Simulation summary

At the DFT (r2SCAN) level, IrMoO6 [P21/c, #14] shows a calculated VBM–CBM gap of 0.00 eV.

At the DFT (r2SCAN) level, BaSr2Hf2O7 [I4/mmm] shows a calculated VBM–CBM gap of 4.18 eV.

According to DFT (r2SCAN), Ta3O7F [Cmmm] has a calculated VBM–CBM gap of 2.79 eV.

According to DFT (r2SCAN), NASICON-type CaZr4(PO4)6 has a calculated VBM–CBM gap of 4.98 eV.

According to DFT (r2SCAN), Sr3Y(BO3)3 [R-3, #148] has a calculated VBM–CBM gap of 5.35 eV.

According to DFT (r2SCAN), Tm2Cu(SO4)2(TeO3)2 [P-1, #2] (remark: 4f levels left out) has a calculated VBM–CBM gap of 1.64 eV.

At the DFT (r2SCAN) level, Mg2CdS3 [Fdd2] shows a calculated VBM–CBM gap of 3.08 eV.

According to r2SCAN+U, cubic spinel CdCr2O4 has a calculated VBM–CBM gap of 2.52 eV.

According to DFT (r2SCAN), CaAs2 [P21/m] has a calculated VBM–CBM gap of 0.00 eV.

At the r2SCAN+U level, Ni2PdO4 [Cmmm] shows a calculated VBM–CBM gap of 1.86 eV.

According to DFT (r2SCAN), Ca5Ge2N6 [C2/c, #15] has a calculated VBM–CBM gap of 2.53 eV.

At the DFT (r2SCAN) level, Sc3GeSe2 [Immm, #71] shows a calculated VBM–CBM gap of 0.00 eV.

At the DFT (r2SCAN) level, Tl3InF6 [Fm-3m, #225] shows a calculated VBM–CBM gap of 2.99 eV.

Experimentally, WO3 (γ, monoclinic I) has a band gap of 2.6 eV (298 K). According to DFT (r2SCAN), WO3 [Pbcm] has a calculated VBM–CBM gap of 1.70 eV.

At the DFT (r2SCAN) level, CuTiF6 [P-1, #2] shows a calculated VBM–CBM gap of 1.17 eV.

At the DFT (r2SCAN) level, Ni3Te2 [P21/m, #11] shows a calculated VBM–CBM gap of 0.00 eV.